Relaxed structures from a DFT study of interstitial H in Mg3CdTe4 (P-43m)

They can include metastable forms and reference structures, such as a clean host or a free molecule. Learned potentials proposed many of the starting structures, and made any amorphous part.

A periodic cell (Cd6HMg18Te24, charge +1), relaxed in r2SCAN+rVV10:
49
Lattice="6.4584 -6.4584 6.4584 6.4584 -6.4584 -6.4584 6.4584 12.9167 0" pbc="T T T"
Te 8.337 -5.069 -5.096
Te 11.289 -1.63 -4.815
Te 8.107 1.658 -4.82
Te 11.275 4.824 -4.806
H 7.39 -3.982 -4.234
Mg 9.704 0.033 -3.255
Mg 12.932 -3.212 -3.223
Mg 12.901 3.22 -3.216
Mg 9.644 6.448 -3.247
Mg 9.794 -6.549 -3.111
Mg 6.065 -2.853 -2.823
Te 4.87 1.59 -1.68
Te 11.264 -11.254 -1.647
Te 11.295 -4.798 -1.616
Te 8.147 -1.612 -1.614
Te 14.556 -1.63 -1.623
Te 11.275 1.633 -1.626
Te 8.093 4.822 -1.622
Te 14.534 4.819 -1.621
Te 11.241 8.029 -1.582
Mg 3.371 3.326 -0.139
Cd 12.963 -6.414 0.001
Mg 9.704 -3.236 0.04
Mg 16.152 -3.224 -0.006
Cd 6.508 0.037 0.033
Cd 12.906 -0.011 -0.011
Mg 9.696 3.238 0.001
Mg 16.105 3.199 0.01
Cd 6.463 6.463 -0.004
Mg 9.64 9.649 0.039
Cd 12.93 6.427 0.051
Te 11.261 -8.063 1.58
Te 8.072 -4.806 1.635
Te 4.828 -1.635 1.595
Te 11.281 -1.626 1.647
Te 14.529 1.622 1.632
Te 8.109 1.661 1.654
Te 11.273 4.824 1.657
Te 8.065 8.084 1.665
Mg 9.658 -6.436 3.199
Mg 6.451 -3.215 3.222
Mg 12.934 -3.208 3.218
Mg 9.695 0.015 3.23
Mg 12.899 3.205 3.222
Mg 9.673 6.456 3.235
Te 8.08 -1.621 4.814
Te 11.283 1.632 4.836
Te 14.579 4.788 4.791
Cd 12.79 6.329 6.314

A periodic cell (Cd6HMg18Te24, charge -1), relaxed in r2SCAN+rVV10:
49
Lattice="6.4584 -6.4584 6.4584 6.4584 -6.4584 -6.4584 6.4584 12.9167 0" pbc="T T T"
Te 7.851 -4.862 -4.846
Te 11.297 -1.391 -4.839
Te 8.073 1.657 -4.802
Te 11.206 4.774 -4.848
Mg 10.017 -6.006 -3.54
Mg 9.682 6.477 -3.255
Mg 6.382 -3.227 -3.196
Mg 9.704 0.11 -3.184
Mg 12.96 3.331 -3.196
Te 8.259 -7.926 -1.816
Te 14.384 -1.804 -1.827
Te 8.184 -1.706 -1.692
Te 17.662 1.624 -1.679
Te 4.87 1.584 -1.629
Te 11.329 1.71 -1.596
Te 8.099 4.834 -1.634
Te 11.246 8.079 -1.593
Te 11.348 -4.888 -1.376
Mg 9.629 -9.623 -0.082
Cd 6.553 -6.502 -0.091
Mg 16.03 -3.203 -0.077
Cd 6.549 -0.075 -0.051
Cd 12.975 -0.08 -0.101
Cd 6.5 6.575 -0.07
Cd 13.062 -6.634 0.048
Mg 3.247 -3.197 0.049
Mg 9.684 3.241 0.045
Mg 9.705 -3.235 0.091
Mg 3.552 2.903 0.459
Te 11.23 -8.11 1.648
Te 4.908 -1.646 1.644
Te 8.114 1.579 1.635
Te 14.55 1.626 1.567
Te 11.307 4.872 1.606
Te 8.047 -4.82 1.662
Te 11.288 -1.571 1.656
Te 8.094 8.142 1.66
H 4.612 1.843 1.851
Mg 6.002 2.9 2.913
Mg 9.672 -6.436 3.234
Mg 12.883 -3.21 3.236
Mg 12.912 3.222 3.169
Mg 9.602 6.39 3.236
Mg 6.503 -3.201 3.332
Mg 9.623 -0.064 3.318
Te 11.246 1.684 4.78
Te 14.545 4.796 4.812
Te 8.284 -1.843 4.994
Cd 12.798 6.389 6.383

A periodic cell (Cd6HMg18Te24, atomic moments summing to 0.5 μB), relaxed in r2SCAN+rVV10:
49
Lattice="6.4584 -6.4584 6.4584 6.4584 -6.4584 -6.4584 6.4584 12.9167 0" pbc="T T T"
Te 7.93 -4.856 -4.87
Te 11.321 -1.586 -4.811
Te 8.097 1.626 -4.817
Te 11.271 4.785 -4.81
Mg 9.782 -6.32 -3.343
Mg 6.426 -3.189 -3.19
Mg 9.713 0.031 -3.217
Mg 12.962 3.245 -3.207
Mg 9.703 6.462 -3.228
Te 8.19 -8.029 -1.717
Te 14.572 -1.665 -1.668
Te 8.118 11.25 -1.655
Te 4.834 -4.834 -1.621
Te 11.332 -4.829 -1.575
Te 8.137 -1.641 -1.645
Te 4.839 1.632 -1.642
Te 11.32 1.647 -1.621
Te 8.125 4.807 -1.635
Mg 9.692 -9.663 -0.031
Cd 6.517 -6.486 -0.044
Cd 12.979 -6.523 -0.005
Mg 16.141 -3.254 -0.009
Mg 3.25 -3.235 0.019
Mg 9.713 -3.229 0.019
Cd 6.473 -0.007 -0.029
Cd 12.963 -0.02 -0.023
Mg 9.706 3.212 0.021
Cd 6.489 6.465 -0.034
Mg 3.312 3.136 0.132
Te 11.276 -8.088 1.632
Te 8.094 -4.821 1.625
Te 4.86 -1.638 1.627
Te 11.308 -1.617 1.632
Te 8.098 1.612 1.637
Te 14.586 1.631 1.611
Te 11.323 4.825 1.612
Te 8.1 8.092 1.634
H 3.892 1.827 1.879
Mg 9.687 -6.442 3.221
Mg 6.496 -3.21 3.242
Mg 12.926 -3.223 3.223
Mg 9.687 -0.022 3.244
Mg 6.439 3.199 3.209
Mg 12.936 3.206 3.202
Mg 9.699 6.441 3.199
Te 4.816 -4.813 4.788
Te 11.293 1.632 4.807
Te 8.182 -1.709 4.875
Cd 12.825 6.353 6.362

A periodic cell (Cd6HMg18Te24, charge +1), relaxed in r2SCAN+rVV10 with forces of up to 0.27 eV/Å left:
49
Lattice="6.4584 -6.4584 6.4584 6.4584 -6.4584 -6.4584 6.4584 12.9167 0" pbc="T T T"
H 12.082 5.656 -5.391
Te 8.117 -4.808 -4.763
Te 11.269 -1.625 -4.762
Te 8.068 1.624 -4.78
Te 11.053 4.608 -4.543
Mg 9.714 -6.49 -3.196
Mg 6.429 -3.215 -3.201
Mg 12.897 -3.241 -3.195
Mg 9.651 -0.02 -3.185
Mg 6.412 3.214 -3.198
Mg 12.981 3.093 -3.065
Mg 9.54 6.534 -3.058
Te 17.682 1.671 -1.657
Te 8.129 11.218 -1.66
Te 8.088 -8.088 -1.605
Te 4.827 -4.827 -1.6
Te 11.263 -4.828 -1.603
Te 8.072 -1.659 -1.601
Te 14.536 -1.622 -1.619
Te 4.792 1.623 -1.598
Te 11.24 1.585 -1.558
Te 8.033 4.785 -1.564
Mg 16.047 -3.33 -0.076
Cd 6.459 -6.46 0.034
Cd 12.924 -6.456 -0.009
Mg 9.665 -3.247 0.032
Cd 6.468 0.015 0.004
Mg 3.257 3.262 0.041
Mg 9.676 -9.66 0.053
Mg 3.257 -3.235 0.058
Cd 12.896 -0.044 0.058
Mg 9.657 3.207 0.056
Cd 6.422 6.446 0.058
Te 11.306 -8.092 1.633
Te 4.83 -1.614 1.639
Te 14.54 1.627 1.644
Te 11.273 4.821 1.639
Te 8.085 8.09 1.649
Te 8.083 -4.845 1.678
Te 11.254 -1.659 1.667
Te 8.071 1.621 1.683
Mg 9.725 -6.472 3.218
Mg 6.456 -3.197 3.216
Mg 9.672 -0.019 3.249
Mg 12.877 3.214 3.213
Mg 9.671 6.425 3.216
Te 11.29 1.614 4.835
Te 8.092 -1.656 4.854
Cd 6.858 -6.064 6.046

A periodic cell (Cd6HMg18Te24, charge +1), relaxed in r2SCAN+rVV10 with forces of up to 0.26 eV/Å left:
49
Lattice="6.4584 -6.4584 6.4584 6.4584 -6.4584 -6.4584 6.4584 12.9167 0" pbc="T T T"
Te 8.035 -4.837 -4.829
Te 11.252 -1.676 -4.805
Te 8.07 1.598 -4.803
Te 11.256 4.786 -4.831
Mg 12.816 3.031 -3.381
Mg 9.749 -6.388 -3.33
Mg 12.887 -3.268 -3.224
Mg 6.456 -3.205 -3.232
Mg 9.666 -0.035 -3.222
Mg 9.636 6.371 -3.225
Te 14.734 4.54 -1.875
Te 11.229 8.09 -1.69
Te 11.246 -4.846 -1.61
Te 14.518 -1.701 -1.609
Te 8.054 -1.636 -1.621
Te 4.773 1.61 -1.618
Te 11.274 1.578 -1.62
Te 8.052 4.753 -1.648
H 13.637 5.448 -0.955
Cd 12.897 -6.467 0.016
Mg 16.119 -3.291 0.008
Mg 9.661 -3.211 -0.021
Cd 12.893 -0.073 0.015
Cd 6.422 -0.002 0.002
Cd 19.346 -0.037 0.005
Mg 3.194 3.218 0.011
Mg 9.631 3.159 -0.035
Cd 6.411 6.366 -0.027
Mg 9.634 9.676 -0.02
Mg 16.225 3.078 0.095
Cd 12.492 6.831 0.417
Te 11.246 -8.102 1.64
Te 4.806 -1.689 1.619
Te 8.064 1.602 1.642
Te 14.523 1.572 1.648
Te 8.112 7.98 1.576
Te 8.112 -4.805 1.68
Te 11.243 -1.67 1.652
Te 11.229 4.721 1.658
Mg 12.868 -3.287 3.222
Mg 9.661 -0.023 3.231
Mg 9.664 -6.502 3.269
Mg 6.455 -3.205 3.273
Mg 12.912 3.163 3.26
Mg 9.632 6.371 3.263
Te 11.262 1.589 4.832
Te 14.505 4.8 4.825
Te 11.275 8.035 4.785
Te 8.072 -1.631 4.851

A periodic cell (Cd6HMg18Te24, atomic moments summing to 0.5 μB), relaxed in r2SCAN+rVV10:
49
Lattice="6.4584 -6.4584 6.4584 6.4584 -6.4584 -6.4584 6.4584 12.9167 0" pbc="T T T"
Te 8.091 -4.833 -4.837
Te 8.162 1.555 -4.75
Te 11.261 4.825 -4.84
Mg 6.385 -3.285 -3.288
Mg 9.666 -6.463 -3.211
Mg 12.883 -3.204 -3.195
Mg 6.493 3.197 -3.242
Mg 12.892 3.232 -3.247
Mg 9.676 6.452 -3.231
Mg 9.768 -0.136 -3.113
H 10.313 -1.703 -1.695
Te 4.803 1.645 -1.657
Te 11.31 -4.867 -1.628
Te 7.901 -1.621 -1.605
Te 14.553 -1.644 -1.612
Te 11.284 1.647 -1.615
Te 8.091 4.814 -1.638
Te 14.518 4.822 -1.642
Te 11.258 8.082 -1.623
Mg 9.763 -3.118 -0.123
Cd 12.961 -6.461 0.038
Cd 6.481 -6.426 0.019
Mg 16.124 -3.27 0.023
Cd 12.915 0.002 0.009
Mg 3.211 3.232 -0.022
Mg 9.688 3.241 0.009
Mg 16.133 3.237 -0.024
Cd 6.454 6.468 -0.023
Mg 9.659 9.696 -0.015
Cd 6.369 0.09 0.095
Te 11.257 -8.085 1.617
Te 8.16 -4.755 1.562
Te 14.563 1.65 1.638
Te 4.835 4.803 1.594
Te 11.284 4.848 1.632
Te 8.082 8.093 1.634
Te 4.787 -1.648 1.653
Te 11.312 -1.637 1.651
Te 8.093 1.665 1.667
Mg 9.662 -6.438 3.197
Mg 6.478 -3.246 3.191
Mg 9.689 -0.011 3.222
Mg 12.907 3.235 3.217
Mg 9.672 6.454 3.235
Te 8.08 -8.078 4.802
Te 4.822 -4.808 4.799
Te 8.081 -1.636 4.806
Te 11.269 1.64 4.813
Cd 12.893 6.46 6.44

A periodic cell (Cd6HMg18Te24, atomic moments summing to 0.5 μB), relaxed in r2SCAN+rVV10:
49
Lattice="6.4584 -6.4584 6.4584 6.4584 -6.4584 -6.4584 6.4584 12.9167 0" pbc="T T T"
Te 8.134 -4.794 -4.88
Te 11.259 -1.554 -4.784
Te 11.305 4.857 -4.837
Mg 9.706 -6.433 -3.279
Mg 6.518 -3.213 -3.263
Mg 12.961 3.27 -3.256
Mg 9.719 6.513 -3.25
Mg 9.631 0.155 -3.182
Mg 6.647 3.144 -3.165
H 8.391 1.936 -2.603
Te 8.129 -8.057 -1.664
Te 4.878 -4.793 -1.664
Te 11.302 -4.789 -1.697
Te 14.589 -1.609 -1.686
Te 8.143 -1.625 -1.647
Te 4.869 1.636 -1.643
Te 11.387 1.648 -1.629
Te 8.121 4.927 -1.618
Cd 12.86 -6.55 -0.155
Mg 9.709 -9.689 -0.055
Mg 16.22 -3.17 -0.073
Mg 9.697 3.223 -0.09
Cd 6.475 -6.456 -0.014
Mg 3.269 -3.201 -0.045
Mg 9.762 -3.196 0
Cd 6.494 -0.01 -0.014
Cd 12.96 -0.048 0.018
Mg 3.306 3.277 -0.018
Cd 6.446 6.505 0.04
Te 14.552 -4.849 1.432
Te 11.307 -8.103 1.599
Te 8.143 -4.823 1.589
Te 4.853 -1.631 1.622
Te 8.136 1.645 1.598
Te 14.58 1.657 1.597
Te 11.288 4.825 1.587
Te 8.134 8.142 1.609
Te 11.387 -1.689 1.68
Mg 9.735 -6.44 3.198
Mg 6.513 -3.234 3.179
Mg 9.765 0.018 3.173
Mg 6.49 3.266 3.167
Mg 12.95 3.268 3.18
Mg 9.723 6.481 3.177
Te 8.123 -8.068 4.785
Te 4.862 -4.812 4.777
Te 8.165 -1.639 4.755
Te 11.335 1.662 4.782
Cd 6.488 -6.434 6.423

A periodic cell (Cd6HMg18Te24, charge -1), relaxed in r2SCAN+rVV10 with forces of up to 0.14 eV/Å left:
49
Lattice="6.4584 -6.4584 6.4584 6.4584 -6.4584 -6.4584 6.4584 12.9167 0" pbc="T T T"
Te 11.3 4.798 -5.072
Te 8.1 -4.865 -4.86
Te 8.121 1.615 -4.839
Mg 6.44 -3.283 -3.258
Mg 9.703 -6.508 -3.245
Mg 9.685 -0.082 -3.247
Mg 12.581 3.454 -3.005
Mg 10.053 5.948 -2.869
H 11.142 4.621 -1.886
Te 11.343 -4.851 -1.711
Te 8.064 -1.684 -1.663
Te 14.553 -1.675 -1.72
Te 8.128 -8.103 -1.596
Te 4.848 -4.825 -1.584
Te 11.362 1.375 -1.624
Te 4.829 1.557 -1.643
Te 7.859 4.816 -1.606
Mg 10.084 3.567 -0.504
Mg 9.734 -3.251 -0.084
Mg 16.13 -3.29 -0.124
Mg 3.238 3.198 -0.056
Cd 12.949 -6.482 -0.032
Cd 6.511 -6.439 0.04
Cd 6.574 0.056 0.037
Mg 16.108 3.118 0.03
Mg 9.65 9.648 0.033
Cd 13.094 -0.048 0.096
Cd 6.433 6.56 0.1
Te 8.294 1.762 1.443
Te 11.305 -8.137 1.572
Te 8.176 -4.801 1.639
Te 11.294 -1.676 1.578
Te 4.857 -1.622 1.579
Te 4.81 4.771 1.601
Te 11.345 4.825 1.657
Te 14.758 1.443 1.783
Te 7.983 8.231 1.758
Mg 9.681 0.02 3.099
Mg 12.991 3.112 3.141
Mg 6.543 3.158 3.09
Mg 9.725 -6.517 3.193
Mg 12.865 -3.286 3.195
Mg 6.476 -3.216 3.183
Mg 9.652 6.472 3.152
Te 4.821 -4.811 4.747
Te 8.13 -1.627 4.764
Te 11.291 1.585 4.752
Te 14.584 4.762 4.755
Cd 6.508 -6.445 6.313

A periodic cell (Cd6HMg18Te24, atomic moments summing to 0.5 μB), relaxed in r2SCAN+rVV10:
49
Lattice="6.4584 -6.4584 6.4584 6.4584 -6.4584 -6.4584 6.4584 12.9167 0" pbc="T T T"
H 12.081 5.64 -5.556
Te 8.175 -4.737 -4.79
Te 8.029 1.571 -4.792
Te 11.278 -1.607 -4.744
Te 10.925 4.469 -4.426
Mg 9.683 -6.455 -3.214
Mg 6.457 -3.232 -3.214
Mg 12.908 -3.232 -3.188
Mg 9.656 0.003 -3.174
Mg 6.456 3.214 -3.194
Mg 12.94 3.122 -3.089
Mg 9.577 6.485 -3.087
Te 8.091 -8.091 -1.609
Te 4.825 -4.822 -1.607
Te 11.273 -4.831 -1.607
Te 8.072 -1.646 -1.596
Te 14.56 -1.636 -1.61
Te 4.811 1.64 -1.612
Te 11.264 1.567 -1.53
Te 8.017 4.812 -1.535
Cd 12.9 -6.5 -0.01
Mg 16.055 -3.323 0.003
Mg 3.235 -3.214 0.019
Mg 9.675 -3.242 0.019
Cd 6.455 0.02 0.013
Mg 9.669 3.221 0.036
Mg 16.139 3.217 0.016
Mg 3.28 3.288 0.021
Cd 12.908 6.45 0.023
Cd 12.916 -0.06 0.072
Cd 6.416 6.483 0.073
Te 11.287 -8.125 1.631
Te 8.089 -4.834 1.649
Te 4.813 -1.605 1.635
Te 11.264 -1.676 1.682
Te 8.077 1.637 1.673
Te 14.546 1.622 1.66
Te 11.269 4.821 1.651
Te 8.096 8.11 1.659
Mg 9.73 -6.455 3.203
Mg 6.47 -3.185 3.197
Mg 9.691 0.004 3.243
Mg 12.909 3.233 3.234
Mg 9.687 6.46 3.239
Te 8.163 -8.118 4.757
Te 4.805 -4.744 4.756
Te 8.11 -1.637 4.826
Te 11.281 1.641 4.842
Cd 6.676 -6.239 6.255

A periodic cell (Cd6HMg18Te24, charge +1), relaxed in r2SCAN+rVV10 with forces of up to 0.22 eV/Å left:
49
Lattice="6.4584 -6.4584 6.4584 6.4584 -6.4584 -6.4584 6.4584 12.9167 0" pbc="T T T"
H 12.038 5.583 -5.508
Te 11.284 -1.629 -4.769
Te 8.06 1.605 -4.768
Te 8.12 -4.793 -4.746
Te 11.047 4.594 -4.56
Mg 9.719 -6.478 -3.188
Mg 6.427 -3.198 -3.191
Mg 12.908 -3.241 -3.195
Mg 9.668 -0.028 -3.189
Mg 6.415 3.21 -3.193
Mg 13 3.104 -3.079
Mg 9.553 6.545 -3.079
Te 8.119 11.222 -1.652
Te 8.095 -8.082 -1.601
Te 4.828 -4.821 -1.6
Te 11.271 -4.821 -1.597
Te 8.082 -1.654 -1.596
Te 14.537 -1.623 -1.609
Te 4.792 1.621 -1.593
Te 11.25 1.598 -1.575
Te 17.68 1.67 -1.648
Te 8.049 4.79 -1.578
Mg 16.025 -3.349 -0.063
Cd 6.458 -6.456 0.036
Cd 12.915 -6.463 0
Mg 9.667 -3.247 0.04
Cd 6.471 0.015 0.01
Mg 9.662 3.207 0.049
Mg 3.258 3.26 0.044
Cd 6.433 6.446 0.045
Mg 9.672 -9.663 0.058
Mg 3.258 -3.231 0.057
Cd 12.885 -0.04 0.053
Te 11.292 -8.09 1.643
Te 4.828 -1.609 1.644
Te 14.528 1.632 1.645
Te 11.27 4.821 1.637
Te 8.095 8.085 1.645
Te 8.078 -4.838 1.682
Te 11.256 -1.658 1.675
Te 8.08 1.62 1.682
Mg 9.713 -6.467 3.226
Mg 6.449 -3.195 3.224
Mg 12.868 3.218 3.22
Mg 9.673 6.422 3.223
Mg 9.672 -0.022 3.258
Te 11.285 1.616 4.843
Te 8.088 -1.657 4.86
Cd 6.868 -6.048 6.063

A periodic cell (Cd6HMg18Te24, charge +1), relaxed in r2SCAN+rVV10 with forces of up to 0.42 eV/Å left:
49
Lattice="6.4584 -6.4584 6.4584 6.4584 -6.4584 -6.4584 6.4584 12.9167 0" pbc="T T T"
H 11.804 5.874 -5.51
Te 8.149 -4.775 -4.809
Te 11.274 -1.583 -4.801
Te 8.062 1.659 -4.819
Te 11.014 4.675 -4.59
Mg 9.749 -6.444 -3.235
Mg 6.454 -3.192 -3.245
Mg 9.663 0.03 -3.232
Mg 13.019 3.195 -3.14
Mg 9.51 6.57 -3.075
Te 14.529 -1.565 -1.668
Te 8.133 -8.045 -1.632
Te 4.848 -4.806 -1.648
Te 11.285 -4.781 -1.637
Te 8.093 -1.621 -1.65
Te 4.812 1.654 -1.642
Te 11.253 1.68 -1.645
Te 8.009 4.825 -1.581
Mg 16.019 -3.272 -0.105
Mg 9.701 -9.648 0.014
Cd 6.482 -6.426 0
Cd 12.935 -6.427 -0.049
Mg 3.297 -3.21 0.018
Mg 9.68 -3.202 -0.006
Cd 6.486 0.042 -0.036
Cd 12.879 0.026 -0.015
Mg 3.278 3.298 -0.01
Mg 9.662 3.256 0.011
Cd 6.416 6.506 0.03
Te 11.329 -8.074 1.589
Te 8.106 -4.806 1.639
Te 4.858 -1.586 1.609
Te 11.264 -1.596 1.619
Te 8.085 1.661 1.637
Te 14.537 1.662 1.601
Te 11.281 4.861 1.597
Te 8.105 8.139 1.61
Mg 9.755 -6.442 3.165
Mg 6.482 -3.17 3.191
Mg 12.872 -3.197 3.212
Mg 9.688 0.036 3.216
Mg 12.878 3.247 3.171
Mg 6.451 3.259 3.215
Mg 9.687 6.47 3.178
Te 8.176 -8.152 4.734
Te 4.805 -4.775 4.775
Te 8.114 -1.613 4.81
Te 11.283 1.677 4.814
Cd 6.918 -6.072 6.006

A periodic cell (Cd6HMg18Te24, atomic moments summing to 0.5 μB), relaxed in r2SCAN+rVV10:
49
Lattice="6.4584 -6.4584 6.4584 6.4584 -6.4584 -6.4584 6.4584 12.9167 0" pbc="T T T"
Te 11.354 5.055 -4.859
Te 8.162 -4.77 -4.819
Te 11.357 -1.599 -4.805
Te 8.085 1.632 -4.817
H 11.222 2.665 -4.728
Mg 12.82 3.167 -3.355
Mg 6.487 -3.19 -3.25
Mg 9.7 -6.467 -3.222
Mg 9.74 0.048 -3.244
Mg 6.478 3.246 -3.228
Mg 9.67 6.538 -3.169
Te 11.301 -4.807 -1.655
Te 1.693 -1.623 -1.661
Te 8.135 -1.608 -1.66
Te 14.518 4.773 -1.718
Te 4.877 -4.781 -1.631
Te 14.673 -1.7 -1.568
Te 11.332 1.616 -1.595
Te 4.848 1.659 -1.63
Te 8.142 4.811 -1.636
Mg 9.686 -9.65 -0.031
Cd 6.519 -6.468 -0.045
Cd 12.938 -6.446 -0.035
Mg 3.282 -3.199 0.011
Mg 9.718 -3.207 -0.019
Cd 6.506 0.022 -0.02
Cd 13 -0.041 -0.008
Mg 9.742 3.232 0.012
Mg 3.298 3.287 0.012
Cd 6.518 6.481 -0.012
Mg 16.305 -3.299 0.134
Te 11.298 -8.076 1.604
Te 8.128 -4.815 1.604
Te 4.868 -1.594 1.631
Te 11.313 -1.624 1.628
Te 8.121 1.659 1.634
Te 14.578 1.661 1.623
Te 11.32 4.859 1.621
Te 8.158 8.1 1.624
Mg 9.734 -6.425 3.205
Mg 6.505 -3.204 3.199
Mg 9.72 0.019 3.212
Mg 12.94 3.256 3.21
Mg 9.707 6.444 3.246
Mg 6.522 3.258 3.26
Te 4.84 -4.77 4.784
Te 8.138 -1.622 4.813
Te 11.336 1.636 4.805
Cd 6.594 -6.32 6.345

A periodic cell (Cd6HMg18Te24, atomic moments summing to 0.5 μB), relaxed in r2SCAN+rVV10:
49
Lattice="6.4584 -6.4584 6.4584 6.4584 -6.4584 -6.4584 6.4584 12.9167 0" pbc="T T T"
Te 8.086 -4.84 -4.82
Te 11.264 -1.666 -4.826
Te 8.047 1.586 -4.833
Te 11.286 4.785 -4.837
Mg 6.423 -3.247 -3.255
Mg 9.669 -6.486 -3.229
Mg 12.882 -3.277 -3.234
Mg 9.637 -0.05 -3.248
Mg 12.9 3.188 -3.209
Mg 9.749 6.356 -3.148
Te 14.565 -1.721 -1.663
Te 4.817 1.629 -1.671
Te 11.195 1.626 -1.664
Te 11.25 -4.853 -1.63
Te 8.059 -1.673 -1.64
Te 1.648 -1.64 -1.624
Te 8.071 4.774 -1.611
Te 14.528 4.804 -1.632
Te 11.294 8.073 -1.609
H 14.418 1.537 -0.779
Cd 13.044 0.12 -0.125
Cd 6.497 -6.451 0.022
Cd 12.884 -6.514 -0.026
Mg 16.125 -3.283 0.027
Mg 9.715 -3.199 0.006
Cd 6.437 -0.011 -0.029
Mg 16.043 3.103 -0.026
Mg 3.218 3.199 -0.015
Mg 9.662 3.201 0.038
Cd 6.45 6.432 0.01
Mg 9.676 9.658 0.016
Cd 6.462 12.901 0.006
Te 11.367 -1.556 1.547
Te 11.235 -8.164 1.576
Te 8.126 -4.811 1.644
Te 4.814 -1.646 1.63
Te 8.067 1.593 1.64
Te 11.286 4.819 1.622
Te 8.082 8.06 1.649
Te 14.572 1.622 1.837
Mg 9.707 -6.497 3.199
Mg 6.453 -3.242 3.226
Mg 12.897 -3.219 3.185
Mg 9.71 -0.033 3.192
Mg 9.678 6.425 3.244
Mg 12.849 3.267 3.3
Te 8.107 -1.651 4.802
Te 11.258 1.597 4.841
Te 11.29 8.059 4.819

A periodic cell (Cd12HMg36Te48, charge +1), relaxed in r2SCAN+rVV10 with forces of up to 0.30 eV/Å left:
97
Lattice="6.4584 12.9167 6.4584 6.4584 6.4584 -12.9167 -6.4584 12.9167 -6.4584" pbc="T T T"
Te 1.624 21.012 -17.74
Mg 3.229 25.823 -16.13
Te 1.614 17.754 -14.561
Te 4.762 21.046 -14.598
Te 4.813 27.464 -14.546
Mg 3.134 16.05 -13.022
Cd 6.455 12.887 -12.916
Cd -0.034 19.371 -12.915
Mg 3.206 22.631 -12.883
H 5.612 18.555 -11.886
Te 4.817 11.274 -11.28
Te 1.625 14.539 -11.267
Te -1.645 17.729 -11.283
Te 1.617 21.005 -11.286
Te 4.82 24.205 -11.279
Te 8.09 27.462 -11.276
Te 8.13 21.04 -11.233
Te 4.613 17.534 -11.041
Mg 6.445 9.679 -9.687
Mg 3.216 12.887 -9.685
Mg -0.03 16.132 -9.688
Mg 6.428 22.632 -9.667
Mg 3.221 25.827 -9.673
Mg 6.444 29.05 -9.696
Mg 6.545 16.019 -9.55
Mg 3.095 19.459 -9.544
Te 4.813 8.087 -8.099
Te 1.622 11.273 -8.089
Te 8.085 11.271 -8.095
Te -1.648 14.54 -8.092
Te 4.787 14.512 -8.053
Te 8.094 17.749 -8.067
Te 4.828 21.015 -8.07
Te 11.275 21.011 -8.091
Te 1.629 24.192 -8.082
Te 8.093 24.194 -8.087
Te 4.82 27.463 -8.092
Te 1.588 17.704 -8.047
Mg 3.219 9.675 -6.469
Cd -0.006 12.915 -6.467
Mg -3.241 16.134 -6.466
Cd 12.911 19.37 -6.458
Mg 9.681 22.596 -6.451
Cd 6.438 25.819 -6.46
Cd 6.473 12.896 -6.435
Mg 3.218 16.135 -6.418
Mg 9.695 16.136 -6.437
Cd -0.024 19.394 -6.432
Cd 6.453 19.375 -6.422
Mg 3.219 22.613 -6.433
Te 1.642 8.081 -4.826
Te -1.639 11.272 -4.843
Te 4.832 11.251 -4.838
Te 1.618 14.531 -4.798
Te 8.092 14.545 -4.813
Te -1.664 17.746 -4.836
Te 4.817 17.732 -4.81
Te 11.28 17.741 -4.819
Te 1.632 21.004 -4.81
Te 8.091 21.012 -4.812
Te 4.821 24.196 -4.811
Mg -0.025 9.662 -3.277
Mg -3.253 12.884 -3.276
Mg 3.272 12.903 -3.266
Mg -0.01 16.185 -3.267
Mg 3.223 6.442 -3.231
Mg 6.451 9.688 -3.212
Mg 6.456 16.138 -3.222
Mg 3.222 19.366 -3.219
Mg 9.678 19.365 -3.227
Mg 0 22.594 -3.213
Mg 6.447 22.596 -3.222
Mg 3.217 25.822 -3.223
Te 1.673 11.22 -1.676
Te 1.631 4.814 -1.637
Te -1.62 8.076 -1.647
Te 4.81 8.086 -1.638
Te 4.81 14.541 -1.631
Te 1.624 17.723 -1.626
Te 8.09 17.731 -1.635
Te 4.814 21.001 -1.635
Te 1.627 24.192 -1.628
Cd 0.409 13.326 -0.429
Mg 3.26 9.665 0.037
Cd 6.463 12.924 0.005
Mg 9.678 16.135 -0.002
Mg 3.27 16.18 0.005
Cd 0 19.378 0
Cd 6.464 19.377 -0.013
Mg 3.216 22.589 -0.007
Te 1.631 8.075 1.631
Te 4.838 11.277 1.639
Te 8.094 14.546 1.641
Te 4.845 17.752 1.644
Mg 6.46 16.135 3.231
Mg 3.221 19.36 3.22
Mg 3.263 12.882 3.253
